First-principles data

According to rev-vdW-DF2, the transition state for F penetration into the Si-terminated ZrSi2(021) surface (axes c < a < b, the most weakly bound atom of an adsorbed layer of 9.8 F atoms/nm² (6 per cell), with the others left on the surface, between its most stable site on the surface and that up to 2.58 Å deep) (remark: a whole plane shifted sideways, so it may depend on the slab's size; the saddle leads to a state with another adatom moved) has a ν⊥(F) (lower of two modes perpendicular to the path, fixed host) of 301 cm^-1 and a wavenumber ν̃ of the higher of two localised F modes across the path in a static lattice of 454 cm^-1. At the rev-vdW-DF2 level, adsorbed F on the stepped (211) face of Ir (fluorine in the energetically favored site, area density 1.4 nm⁻²) shows a F local vibrational mode (LVM) frequency, lowest of three, host frozen of 99 cm^-1, a wavenumber ν̃ of the second highest of three localised fluorine vibrations in a static lattice of 203 cm^-1 and a highest of three vibrational eigenfrequencies with only the F atom free to move of 382 cm^-1. According to DFT (r2SCAN), one fluorine atom introduced into the amorphous Ti47N33O20 structure (in one cell, at the highest saddle of the easiest endless path, with nearby atoms Ti 2.01, Ti 2.16, O 2.28, Ti 2.42, Ti 2.47 Å away) (remark: a learned potential made the glass; no mode is imaginary here, as the unstable one also moves the host) has a ν_min of the three F modes (host fixed) of 122 cm^-1, a frozen-host F vibrational frequency ν2 (second of three in ascending order) of 341 cm^-1 and a vibration frequency of the stiffest of the three fluorine modes in a static host of 434 cm^-1. According to rev-vdW-DF2, subsurface F interstitial in Mo(110) (adsorbate density 10.7 F nm⁻² (6/cell), lowest-energy position of the weakest-bound atom for depths from 2.15 to 4.3 Å, remaining adsorbates on the surface) has a F local vibrational mode (LVM) frequency, lowest of three, host frozen of 313 cm^-1, a wavenumber ν̃ of the second highest of three localised fluorine vibrations in a static lattice of 487 cm^-1 and a highest of three vibrational eigenfrequencies with only the F atom free to move of 522 cm^-1.